(NH2 + H)/GaN(10-10) (1 NH2 per top Ga site, 1 H per top N site), etch step *Ga + *NH2 + HF(g) + NH3(g) → *Ga-F + NH3(g) + NH3(g) (HF turning NH2 into NH3, with NH3 as the proton's relay), 0.99 nm² surface cell by HSE06-D3(BJ)//r2SCAN+rVV10 (remark: not checked against measurements; a barrierless path may exist; a higher saddle may lie on the way; the saddle covers only a later part of the step) => activation energy barrier with the start of the path taken as zero 0.46 eV, transition-state energy relative to the separated reactants -0.99 eV, max(E_later − E_earlier) over all pairs of states on the reaction pathway, desorption included 0.61 eV
hydroxyl-covered monoclinic HfO2(001) with a bridging OH density of 7.6 × 10¹⁴ cm⁻², surface Hf atom (bonded to 6 O, and to F of the adsorbate; 1.1 Å below the adsorbate-free surface's top heavy atom) beside intact adsorbed HF, adsorbed at a surface density of 0.95 × 10¹⁴ per cm² by HSE06 ΔSCF on r2SCAN+rVV10 geometries (remark: its lab check passed, but had no case like this; at best metastable, as a reacted form is lower; less sure for a transition metal in a compound) => ΔBE(Hf 4f7/2) vs. the substrate peak 0.24 eV
α-Al2O3 in R-3c, Co on Al's site, net spin 1 μB at charge +1 and 0 μB at charge 0 by HISS (remark: such barriers missed their lab check, and real ones can be far lower) => classical barrier for hole capture at charge state 0 (configuration-coordinate diagram) 0.04 eV, hole capture barrier from Marcus theory (initial charge state 0) 0.03 eV
alpha-cristobalite SiO2 (101) surface, single silanol coverage 4.9 /nm², reaction O-H* + FeCp2 → O-Fe(C5H5)* + CpH (first ligand exchange), 1.63 nm² surface cell by ωB97M-V//r2SCAN+rVV10 (remark: not checked against measurements; the path was followed in a higher electronic state) => reaction energy ΔE, separated reactants → adsorbed products (before desorption) 0.44 eV, desorption energy E_des (gaseous product) 0.17 eV
second intermediate in the aqueous cleavage of the Si-Si bond of Si(SiH3)F2-SiH3 (a cluster model of silicon) by water, 6 further explicit waters, in pure water, associative path; at this point: with the bond broken and a new group on the center by B3LYP-D4/C-PCM => d(Si–Si) for the bond to the leaving group 4.248 Å, length of the new Si-O bond 1.617 Å, angle subtended at the central atom by the added group and the leaving group 85 degrees
amorphous mixed oxide of indium, gallium and zinc in the atomic proportions 2:1:3, In atom (bonded to 6 O at 2.13 to 2.41 Å), pristine structure from quench run 6 by LAK on r2SCAN geometries (remark: such values missed their lab check, which had only other elements; a learned potential made the glass) => nuclear quadrupole interaction constant C_Q(¹¹⁵In) 206 MHz
p(2×2) asymmetric-dimer reconstruction of clean Ge(100), Al atom (in C2H6Al; bonded to 2 C, and to 2 Ge of the surface) of the adsorbed product of the step AlMe3 → AlMe2* + Me*, adsorbed at a surface density of 0.78 × 10¹⁴ per cm² by r2SCAN ΔSCF on r2SCAN+rVV10 geometries (remark: its lab check passed, but had no case like this; its calibration, in a metal, may not carry over; the product may have lower forms) => Al 2p3/2 core-level binding energy (CLBE, from the surface's pre-adsorption vacuum level, aligned to one measured peak) 77.26 eV
wurtzite AlN, C replacing N paired with Zr replacing Al (C_N–Zr_Al), charge +1, spin 1/2, about C3v symmetry, nucleus: C with 3 Al at 1.97 Å and 1 Zr at 2.10 Å, part of the defect and with the most spin by DD-PBE0 on HSE06 geometries => isotropic HFCC for ¹³C 48.2 MHz, ¹³C anisotropic hyperfine parameter b (A∥ = a + 2b) 59.4 MHz, Voronoi spin population of the atom 0.653 electrons
hydroxylated hexagonal La2O3(0001) (10.0 OH nm⁻²), reaction O-H* + Zr(NEtMe)4 → O-Zr(NEtMe)3* + HNEtMe (first ligand exchange), 1.20 nm² surface cell by transition-state theory on ωB97M-V//r2SCAN+rVV10 (remark: r2SCAN+rVV10 missed its lab check on barriers; crowded by its periodic images) => lg(k/s⁻¹), adsorbed state → TS, at 100 °C 9.5, lg(k/s⁻¹), adsorbed state → TS, at 200 °C 10.2, lg(k/s⁻¹), adsorbed state → TS, at 300 °C 10.6, lg(k/s⁻¹), adsorbed state → TS, at 400 °C 11.0
beta-N4Si3 in P63/m, Hf replacing Si paired with the N vacancy (Hf_Si–V_N), N site surrounded by 3 Si atoms averaging 1.73 Å away, m_tot(q = +3) = 0 μB, m_tot(q = +2) = 1 μB, q = +2 not in its ground-state configuration by r2SCAN (remark: one charge is never the lowest (negative U); one charge would lose its carrier to a band) => mass-weighted displacement ΔQ between charge states +3 and +2 4.27 amu^½ Å, maximum ionic displacement between the +3 and +2 charge states 0.69 Å
amorphous gallium zinc oxide with an atomic Ga:Zn ratio of 1:5, Zn atom (bonded to 4 O at 1.95 to 2.07 Å), pristine structure from quench run 6 by LAK on r2SCAN geometries (remark: such values missed their lab check; a learned potential made the glass) => ⁶⁷Zn C_Q 17.0 MHz
the reaction HfF* → Hf* + F* on Hf/N-terminated HfN(100) by harmonic transition-state theory on rev-vdW-DF2 (remark: this method missed its lab check on barriers) => log10 k_fwd (s⁻¹) at 200 °C -1.3, log10 k_fwd (s⁻¹) at 300 °C 1.0, log10 k_fwd (s⁻¹) at 400 °C 2.6, log10(k_rev/s⁻¹) at 300 °C, per site at unit coverages 6.6
TiO2 (rutile, P4₂/mnm, clean (110) surface), ligand transfer O* + MoF6 → O-MoF5* + F*, which hands F to a top Ti atom (originally bonded to 5 O), 1.15 nm² surface cell by r2SCAN+rVV10 (remark: sensitive to the slab's thickness) => r(F-Ti) at the TS, bond formed 2.22 Å, r(Mo-O) at the TS, bond formed 3.00 Å, Mo-F separation at the saddle point (bond broken in the reaction) 1.91 Å, lower bound on the imaginary frequency of the transition state 35 cm⁻¹
aqueous cleavage of the Si-Si bond of Si(OH)3-SiH2BH3⁻ (a cluster model of boron-doped silicon) by water, in pure water, 3 extra waters treated explicitly, direct reaction without adduct formation, not the most favorable pathway found by ωB97M-V/SMD//B3LYP-D4 (remark: this method missed its lab check) => activation free energy at 25 °C (largest rise from the reactants or any earlier minimum) 164.8 kJ/mol
near-interface H interstitial in Al2O3/Ge(001), 0.2 Å into the Ge from interface 1, the upper (001) face of Ge against Al2O3, bonded to 1 O at charge +1, bonded to 1 Ge at charge -1 by TASK (remark: one site in one model; its depth differs with its charge; the same calculation in HSE06 missed its lab check) => (+1/-1) charge transition level above the Ge VBM 0.68 eV
diffusion of the pair of substitutional W and a vacancy on Ni sites along the Σ5 (310)[001] symmetric tilt grain boundary in CsCl-type NiAl by RPBE (remark: not checked against measurements; a path might leave an antisite behind; a lower path may exist) => diffusion barrier along [1-30] 3.55 eV, excess migration barrier over bulk for the easiest direction -0.17 eV, migration barrier in the easiest direction minus the bulk's, plus the segregation energy -1.20 eV
4H-SiC in P63mc, Al on Si's site next to Ge on Si's site, on the hexagonal site of Si and the hexagonal site of Si, net spin 1 μB at charge 0 and 0 μB at charge -1 by HISS (remark: the pair isn't bound at some charges; such values missed their lab check) => effective vibrational energy ħΩ of the charge 0 state along the 0/-1 configuration coordinate 56 meV, lattice relaxation energy in charge state -1, starting from the relaxed structure of charge state 0 0.52 eV, Huang–Rhys factor for lattice relaxation after the charge-state change 0 → -1, evaluated in charge state -1 6.6, effective vibrational energy ħΩ of the charge -1 state along the 0/-1 configuration coordinate 74 meV, FWHM at 0 K of the luminescence from electron capture by a centre of charge 0 0.51 eV
CaF2(111), reaction Ca(Me2amd)* + F* → Ca vacancy + CaF(Me2amd)(g) (Me2amd = N,N'-dimethylacetamidinate) at a top Ca atom (originally bonded to 7 F), 1.52 nm² cell by rev-vdW-DF2//r2SCAN+rVV10 (remark: not checked against measurements) => energy cost of releasing the etch product from the surface into the gas phase 4.85 eV
(CH3)3CNH2* dissociation to CH3C(CH2)(CH3)NH2* + H* on CH2CHCHCH2/Ru(0001) with 2.0 CH2CHCHCH2 species/nm², surface cell area 1.02 nm² by RPBE//rev-vdW-DF2 (remark: the reactant is unbound in this method, so this means little) => forward activation barrier from the adsorbed reactant 1.13 eV
silicon dangling bond with two Si neighbors and one O neighbor, near the interface between Si(001) and Al2O3, 0.6 Å into the Si from interface 2, the lower (001) face of Si against Al2O3, total charge 0, reaction: Si• + HF → Si-F + H by LC-ωPBE (remark: one path at one site in one model; an end point may not be fully relaxed; not checked against measurements) => ΔE(∞), reactants and products each at infinite separation -0.28 eV
amorphous indium zinc oxide with an atomic In:Zn ratio of 1:2, Zn atom (bonded to 4 O; 3.56 Å from the defect) at an O vacancy holding one H (charge -1; as H on metal; the missing O was bonded to 2 In and 2 Zn; nearest metals Zn at 1.9 Å, In at 2.1 Å, In at 2.3 Å, Zn at 2.7 Å and Zn at 3.2 Å) by r2SCAN (remark: such values missed their lab check; a learned potential made the glass; it may ionize in a larger cell; metals trap two of the electrons, and in HSE06 such forms are almost never as stable as charge +1) => ⁶⁷Zn C_Q -14.9 MHz, quadrupolar asymmetry parameter ηQ 0.68
amorphous In-Ga-Zn oxide (In:Ga:Zn = 4:1:1), O atom (of a hydroxyl; neighbours In at 2.04 Å (which has 6 O), In at 2.10 Å (6 O); H at 1.025 Å; 1.02 Å from the defect) at interstitial H (charge -1; as a hydroxyl; nearest metals Zn at 2.5 Å, In at 2.5 Å, In at 2.7 Å, In at 2.8 Å and In at 3.0 Å) by r2SCAN ΔSCF (remark: a learned potential made the glass; metals trap two of the electrons, and in HSE06 such forms are almost never as stable as charge +1; includes a lasting rearrangement of the glass; without the cell's charged background, about 0.2 eV higher per unit of positive charge) => O 1s binding energy relative to the average for oxygen in the defect-free film 0.46 eV
the gas-phase protolysis SiH3N(CH3)2 + PH3 → PH2SiH3 + HN(CH3)2 by ωB97X-D3(BJ) => d(Si-N) for the reacting bond of reactant 1 1.72 Å, Mayer bond order (MBO) of the reactive Si–N bond in the first reactant 1.11, atomic charge of Si in the first reactant from Hirshfeld population analysis 0.34 e, r(H-P) for the reacting bond of reactant 2 1.42 Å, Mayer bond order of the reacting H-P bond in the second reactant 0.98
wurtzite Al0.75Sc0.25N with Zr on 6.25% of the cation sites and compensating vacancies on 2.08% of the cation sites, (0001) film at +2% biaxial strain, one quasi-random Al32Sc12Zr3N48 cell, uniform polarization reversal through the layered hexagonal structure by r2SCAN+rVV10 (remark: this method missed its lab check; real films switch at far lower fields) => intrinsic switching field from the maximum slope of the energy path, forward 13.0 MV/cm, theoretical intrinsic coercivity from the steepest slope of the polarization-reversal path, backward 12.2 MV/cm